DFT results

Formula & Case & Theory & Remark & Result \\
\hline
a-HfO$_2$ slab with 6.7 surface OH per nm² & reaction O-H* + HfCp2Me2 → O-Hf(C5H5)2Me* + CH4 (HfCp2Me2 = bis(cyclopentadienyl)dimethylhafnium), A = 1.19 nm² per cell & r2SCAN+rVV10 & one patch of a glass that a learned potential made & d$_{TS}$(H–C) of the bond formed in the reaction 1.52 Å; d$_{TS}$(Hf–O) of the bond formed in the reaction 2.18 Å; d$_{TS}$(O–H) of the bond cleaved in the reaction 1.11 Å; d$_{TS}$(Hf–C) of the bond cleaved in the reaction 2.63 Å; lower limit of the transition-state imaginary frequency 505 1/cm; zero-point vibrational energy (ZPVE) correction to the transition-state energy vs separated reactants -0.01 eV \\
methylated amorphous SiO2 (a model of SiOCH), with 2.8 Si-CH3 and 1.4 OH per nm² & reaction O-H* + HfCpCl3 → O-HfCl3* + CpH (HfCpCl3 = trichloro(cyclopentadienyl)hafnium), 1.45 nm² cell & r2SCAN+rVV10 & one patch of a glass that a learned potential made; the slab may have a lower form & d$_{TS}$(H–C) of the bond formed in the reaction 1.37 Å; d$_{TS}$(Hf–O) of the bond formed in the reaction 2.13 Å; d$_{TS}$(O–H) of the bond cleaved in the reaction 1.28 Å; lower limit of the transition-state imaginary frequency 1047 1/cm \\
β-Si3N4(0001) with 6.0 OH and 6.0 NH per nm² & reaction O-H* + MoCp2H2 → O-MoH2(C5H5)* + CpH (MoCp2H2 = bis(cyclopentadienyl)dihydridomolybdenum), 1.50 nm² cell & r2SCAN+rVV10 & the slab has a lower form & d$_{TS}$(H–C) of the bond formed in the reaction 1.13 Å; d$_{TS}$(Mo–O) of the bond formed in the reaction 2.97 Å; d$_{TS}$(O–H) of the bond cleaved in the reaction 1.93 Å; lower limit of the transition-state imaginary frequency 172 1/cm \\
amorphous Al$_2$O$_3$ at a coverage of 7.2 OH/nm² after conversion of one O-H* site to O-Ru(EtCp)* by Ru(EtCp)₂ with release of EtCpH & reaction Ru(EtCp)* + H2 → RuH* + EtCpH, A = 1.11 nm² per cell & r2SCAN+rVV10 & a structure isn't fully relaxed; one patch of a glass that a learned potential made; the reference surface relaxed to a lower form; the slab has a lower form & d$_{TS}$(H–C) of the bond formed in the reaction 1.11 Å; d$_{TS}$(Ru–H) of the bond formed in the reaction 1.55 Å; H-H distance at the transition state, for a bond that the reaction breaks 2.63 Å; lower limit of the transition-state imaginary frequency 105 1/cm \\
Si(100)-(2×1), with one NH2 and one H on each dimer, and every NH2 on the same side of the row & reaction N-H* + AlMe2(OiPr) → N-AlMe(OiPr)* + CH4 (first ligand exchange), 1.18 nm² cell & r2SCAN+rVV10 & - & TS bond length of the new H-C bond 1.44 Å; TS bond length of the new Al-N bond 1.90 Å; TS bond length of the scissile N-H bond 1.34 Å; TS bond length of the scissile Al-C bond 2.15 Å; lower limit of the transition-state imaginary vibrational frequency 1390 1/cm \\